{"compound": "C hopping along Si⁴⁺-O-Si⁴⁺ in amorphous SiO2, model C (across 42: Si-O-Si 155°)", "method": "PET-MAD (a learned potential)", "formation energy relative to the atom in crystalline Si [eV]": 3.97, "migration barrier [eV]": 0.6}
{"compound": "nitrogen diffusion via O-Si⁴⁺-O around site 105 (Si-O-Si bond angles of 144° and 167°) in +1.0%-strained amorphous SiO2 in the presence of an O vacancy", "method": "PET-MAD (a learned potential)", "formation energy relative to the atom in crystalline Si [eV]": 3.91, "energy change in the hop [eV]": -0.850}
{"compound": "Si migration along Si⁴⁺–O–Si⁴⁺ in a-SiO2 (model G, crossing 21, ∠Si–O–Si = 130°)", "method": "PET-MAD (a learned potential)", "formation energy relative to the atom in crystalline Si [eV]": 2.85, "migration barrier [eV]": 1.49}
{"compound": "P hopping along Si⁰-Si¹⁺-O at a thick Si(001)/SiO2 interface, model D (entry 38: Si-Si 2.33 Å, Si-O-Si 145°) at -3.0% strain", "method": "HSE06 (CP2K, on a learned potential's structure)", "formation energy relative to the atom in crystalline Si [eV]": 2.85, "energy change in the hop [eV]": -0.428}
{"compound": "O→O hop of Ge across Si⁴⁺ at the (001) Si/SiO2 interface (model A, site 18, θ(Si–O–Si) = 144°, 154°)", "method": "PET-MAD (a learned potential)", "formation energy relative to the atom in crystalline Si [eV]": 3.19, "energy change in the hop [eV]": 1.01}
{"compound": "Sb hop via Si³⁺-O-Si⁴⁺ at the Si(110)–SiO2 interface (model A, crossing site 19, ∠Si-O-Si = 143°, ε = -1.2%)", "method": "r2SCAN (VASP, on a learned potential's structure)", "formation energy relative to the atom in crystalline Si [eV]": 3.98, "energy change in the hop [eV]": -1.83, "migration barrier [eV]": 0.221}
{"compound": "As hopping along Si²⁺-O-Si²⁺ at a Si(111)/SiO2 interface, model A (across 27: Si-O-Si 144°) at -7.0% strain", "method": "PET-MAD (a learned potential)", "formation energy relative to the atom in crystalline Si [eV]": 4.08, "migration barrier [eV]": 1.67}
{"compound": "S diffusion along the Si⁴⁺-O-Si⁴⁺ linkage in amorphous SiO2 (model E, site 34, Si-O-Si angle of 136°)", "method": "PET-MAD (a learned potential)", "formation energy relative to the atom in crystalline Si [eV]": 1.78, "migration barrier [eV]": 0.749}
{"compound": "Be migration along the O–Si⁴⁺–O path in a-SiO2 (model A, around site 80, Si–O–Si angles 138° and 171°)", "method": "r2SCAN (CP2K, on a learned potential's structure)", "formation energy relative to the atom in crystalline Si [eV]": 0.183, "energy change in the hop [eV]": -0.125}